{"formula": "UBi2", "sg": "P4/nmm", "case": "(100) surface, 11.0 Å film", "xc": "EV93", "remark": "not the ground state", "density of states N(E) averaged over approximately EF ± 0.2 eV [states/eV per atom]": 1.600, "electron spin polarization in an energy window around EF [%]": 61.65, "maximum spin magnetic moment on a single atom [Bohr magnetons]": 2.489}
{"formula": "ZrRh3Zn2", "sg": "P-3m1", "xc": "HSE06 hybrid DFT", "calculated band gap [eV]": 0.0}
{"formula": "TiS2I2", "case": "substitutional chlorine on the sulfur site (site 1 of 2) in a sheet, 1/12 substitution", "xc": "HSE12", "remark": "doubtful: the run may have ended in a false, metastable or unconverged electronic or spin state", "calculated largest energy gap near the Fermi level [eV]": 2.175, "calculated occupied-unoccupied gap [eV]": 2.175, "maximum spin magnetic moment on a single atom [Bohr magnetons]": 0.485}
{"formula": "Be4CdTe5", "sg": "I-4m2", "case": "(100) surface plane, film thickness 4.1 Å", "xc": "HSE06 hybrid DFT", "calculated smallest valence-to-conduction band gap at the same k-point [eV]": 2.910}
{"formula": "HfCo6Zn5", "sg": "Cmmm", "xc": "MACE-MPA-0 (machine-learned potential)", "mean atomic volume [Å³/atom]": 13}
{"formula": "V4SnC2Se", "sg": "P-6m2", "xc": "HSE06 hybrid DFT", "calculated band gap [eV]": 0.0}
{"formula": "Pt2InS3", "sg": "P-3m1", "case": "Cd substituting for In, 25% Cd", "xc": "HLE17", "density of states N(E) averaged over approximately EF ± 0.4 eV [states/eV per atom]": 0.260}
{"formula": "In2GaAlN4", "sg": "Amm2", "case": "O substituting for N (next to 2 Ga and 2 In), 6.25% O", "xc": "HSE06 hybrid DFT", "calculated largest energy gap near the Fermi level [eV]": 1.444, "calculated occupied-unoccupied gap [eV]": 0.000}
{"formula": "Ir3Rh2", "sg": "I4/mmm", "xc": "HSE12s", "calculated band gap [eV]": 0.0}
{"formula": "LiRuO3", "sg": "Pnma", "case": "(001) surface plane, film thickness 10.0 Å", "xc": "r2SCAN+D3(BJ)-ATM", "calculated band gap [eV]": 0.0}
{"formula": "AlB2-type VB2", "sg": "P6/mmm", "case": "neutral N interstitial, 24-atom cell, B-rich", "xc": "DFT (PBEsol)", "formation energy [eV]": 4.6}
{"formula": "Sr5N2S2", "sg": "C2/m", "xc": "HSE06 hybrid DFT", "mean atomic volume [Å³/atom]": 25}